{"formula": "orthorhombic Zn₂Y₃", "sg": "Cmmm, orthorhombic", "xc": "DFT (PBEsol)", "longitudinal speed of sound in a polycrystal [km/s]": 3.777, "transverse speed of sound in a polycrystal [km/s]": 1.905, "elastic Debye temperature [K]": 219.2}
{"formula": "tetragonal TiYGe", "sg": "P4/nmm, tetragonal", "xc": "HISS", "density of states within about 0.2 eV of the Fermi level [states/eV per atom]": 0.702}